Computed values

With LC-ωPBE-D3(BJ)/SMD//B3LYP-D4, we obtain for the aqueous cleavage of the Ge-H bond of GeH3-H by F⁻ (3 further explicit waters, etchant at 1 mol/L, direct path with no adduct) (remark: this method missed its lab check; the change with temperature is unreliable; ωB97M-V's barriers for Ge and SiGe are far above those from measured etch rates) a lg(k/s⁻¹) per bond from Eyring theory at 80 °C and c(etchant) = 1 mol/L of -14.2.
Calculations on gaseous Zn(allyl)Cl (name: (allyl)chlorozinc) with CCSD(T)//ωB97X-D3(BJ) (remark: not checked against measurements) yield a vertical IP of 9.25 eV, an ionization energy (adiabatic) of 8.69 eV, an adiabatic electron affinity EA_ad of 0.42 eV and an E(neutral) − E(anion) at the anion's equilibrium geometry of 1.49 eV.